Formula  Symmetry  Method  Calculated band-gap energy [eV]  experimental value
K4PbO3  P-1  HSE06  3.20  -
AlPO3  R-3  HSE06  5.03  -
Fr2RbCdF5  P4/mmm  HSE06  5.84  -
C15 YRh2  -  r2SCAN  0.00  -
cubic Laves phase NpOs2  -  r2SCAN  0.00  band gap = 0 eV (a metal, no gap)
Lu2Ti2O5Se2  P3m1  HSE06  0.00  -
Hf4Os6IrGe6  Im-3m  r2SCAN  0.00  -
BiCoF6  P-1  HSE06  2.63  -